Ge2BiSbSe5 in Cm, monoclinic by WC (remark: doubtful: it includes the strain energy of another functional's geometry) -> mixing enthalpy with respect to Cm Ge2Sb2Se5 and Cm Ge2Bi2Se5 2.013 meV atom⁻¹